Computed values

compound	space group	theory	net magnetic moment [μB/atom]
Y5Zn2Te (yttrium zinc telluride)	I4/mcm, #140	r2SCAN meta-GGA	0.2
Sc-Hf-Co-Cu compound ScHfCoCu	F-43m, #216	r2SCAN meta-GGA	0.1
EuBi3O4Cl4	Pmm2, #25	r2SCAN+rVV10	0.5
CsBa2MoF8	P2/m	r2SCAN+U	0.0
K2AgCeCl8	P-1	r2SCAN+rVV10	0.0
Mo-Co-Rh compound Mo2Co3Rh3	Amm2, #38	r2SCAN meta-GGA	0.0
Ba2NiTeO6	Fm-3m, #225	r2SCAN+U	0.0
La3In3Ga	C2/m	r2SCAN meta-GGA	0.0
U5Re3C8	P4/mbm	r2SCAN meta-GGA	0.1
Cu2GaF6 (copper gallium fluoride)	Pnnm, #58	r2SCAN meta-GGA	0.1
YScIn	I4mm	r2SCAN meta-GGA	0.0
Tl5Ce2Br12 (thallium cerium bromide)	C2/m, #12	r2SCAN+U	0.2
YPuO4 (yttrium plutonium oxide)	P4/mmm, #123	r2SCAN meta-GGA	0.5
TaCrGe (tantalum chromium germanide)	Pnma, #62	r2SCAN meta-GGA	0.0
Mg4MnTa3N8 (magnesium manganese tantalum nitride)	R-3m, #166	r2SCAN meta-GGA	0.3
KCuNpS3 (potassium copper neptunium sulfide)	Cmcm, #63	r2SCAN meta-GGA	0.5
Y-Zr-Zn compound Y3ZrZn2	P4/mmm, #123	r2SCAN meta-GGA	0.0
FeIrP (iron iridium phosphide)	F-43m, #216	r2SCAN meta-GGA	0.0
Cs2KPuCl6 (cesium potassium plutonium chloride)	P2_1/c, #14	r2SCAN+U	0.5
Fe-Ni-Zn compound FeNi2Zn	I4/mmm, #139	r2SCAN meta-GGA	1.0
Ti-Ag-Au-In compound TiAgAuIn	I-4m2, #119	r2SCAN meta-GGA	0.0
K5U2Cl12 (potassium uranium chloride)	C2/m, #12	r2SCAN+U	0.3
NiPdRhS4 (nickel palladium rhodium sulfide)	Imma, #74	r2SCAN meta-GGA	0.0
Mn-Ir-Zn compound MnIr6Zn	P4/mmm, #123	r2SCAN meta-GGA	0.0